First-principles data

When Zn substituting for Ga in Ga2Se2Te in I41md (1 in 16) is calculated with HSE06, the calculated maximum gap around the Fermi energy is 2.177 eV, the calculated gap between the highest occupied and lowest unoccupied levels is 0.337 eV and the largest on-site spin moment is 0.441 Bohr magnetons.

We ran r2SCAN on a neutral missing Pd atom in VPd2Au2 in I4/mmm (supercell of 25 atoms) and found that its average displacement of first-nearest-neighbor atoms away from the defect site is -0.027 angstrom and its maximum host-atom displacement is 0.132 angstrom.

We ran r²SCAN+SOC on a neutral missing Nb atom (site 1 of 2) in Nb4GeC2Sb in P-6m2 (32-site supercell, all Δμ = 0 relative to the elemental phases) (remark: doubtful: it includes the strain energy of another functional's geometry) and found that its formation energy is 2.47 eV.

We ran SCAN on Sc4BiSe3 in I4/mmm and found that its calculated bandgap energy is 0.00 eV.

When MgCdZnSe3 (010) in Imm2 (t_film = 4.2 Å) is calculated with HISS, the electron affinity is 3.28 eV.

When a neutral Ni-on-Ge antisite (6-fold site) in Y3Ni7Ge4 in C2/m (28-site supercell, all Δμ = 0 relative to the elemental phases) is calculated with r2SCAN, the formation energy is 1.35 eV.

We ran r²SCAN+D3(BJ) on V3Te4Se2 in Cm and found that its atomic volume is 22.9 Å^3/atom.

We ran PBEsol on a neutral Ag-on-Pd antisite in La3Pd2Ag in R-3c (supercell of 24 atoms) and found that its N(E) within ~0.4 eV of EF is 0.916 states/eV per atom.

We ran BEEF-vdW on UCoGe in Pnma and found that its N(E) within ~0.4 eV of EF is 1.554 states/eV per atom, its spin polarization P close to the Fermi level is 51.41 % and its largest on-site spin moment is 1.667 Bohr magnetons.

When FePd3Ag in C2/m is calculated with EAM (force field) (remark: doubtful: the cells may differ in a second way, such as a distortion that only some of them made, so their differences needn't come from the stated change), the atomic volume is 14.6 Å^3/atom.

We ran TPSS on KBiS2 (10-10) in P-3m1 (t_film = 14.0 Å) and found that its electron affinity is 3.40 eV.

We ran r2SCAN on GdPd4In in F-43m and found that its atomic volume is 18.1 Å^3/atom.

When Rb substituting for K in KHgC2N2I in Cmcm (1 in 6) is calculated with r2SCAN, the unit-cell parameter a is 4.473 angstrom, the b is 16.28 angstrom, the length of lattice vector c is 9.670 angstrom, the ⟨d⟩ from the doped site to its 4 NNs is 3.080 angstrom and the per-atom volume change ΔV/V0 is 0.848 %.

When a film, in (001) orientation, of Mn2Zn5 (t_film ≈ 10 Å, surface ∥ parent {11-23}_hex) is calculated with PBEsol+DMFT (remark: not the ground state), the largest persistent d-electron local moment in the paramagnet is 3.564 Bohr magnetons and the largest instantaneous d-electron local moment is 3.660 Bohr magnetons.

We ran PBEsol on orthorhombic PtSi (110) in Pnma (t_film = 7.6 Å) and found that its E_surf is 1.69 J/m2.

When CdAt2 in R-3m is calculated with MGGAC (remark: doubtful), the hole conductivity effective mass (directional harmonic mean) is 0.783 m0.

When a Mg substitutional on Li (next to 6 Cl) in Li4Cl3Br in Pm-3m (1 out of 32) is calculated with r2SCAN, the unit-cell parameter a is 5.223 angstrom, the ⟨d⟩ from the doped site to its 6 NNs is 2.790 angstrom and the per-atom volume change ΔV/V0 is 2.037 %.

We ran HSE06 on Cs2CuAgO2 in Fmmm and found that its arithmetic mean of the Voigt and Reuss shear moduli is 8.69 GPa, its E_VRH is 23.26 GPa, its E_mix (ref. CsAgO and CsCuO, both I4/mmm) is -6.434 meV per atom, its VRH Poisson's ratio is 0.338, its speed of sound (longitudinal, polycrystalline) is 2.689 km/s and its polycrystalline transverse sound velocity is 1.329 km/s.

When a film, in (001) orientation, of BaRhIn2 (approx. thickness 8 Å, Mg instead of the outermost In) is calculated with PBEsol, the N(E) within ~0.2 eV of EF is 0.573 states/eV per atom.

When LaZnPS in R-3m is calculated with LC-ωPBE, the calculated maximum gap around the Fermi energy is 5.338 eV and the calculated gap between the highest occupied and lowest unoccupied levels is 5.338 eV.

We ran PBEsol on In substituting for Zn in Ba3Pd4Zn4 in I-42m (1 in 12) and found that its N(E) within ~0.4 eV of EF is 0.543 states/eV per atom.

We ran PET-OMat-S (machine-learned potential) on YB2C in Pbam and found that its bulk modulus K is 175 GPa.

When a Sn substitutional on Ta in TiTa2 in I4/mmm (1 out of 18) is calculated with OFR2, the N(E) within ~0.4 eV of EF is 1.437 states/eV per atom.

We ran vdW-DF3-opt2 on Hf6ZrTi2 (10-10) in P6/mmm (t_film = 16.8 Å) and found that its workfunction is 3.69 eV.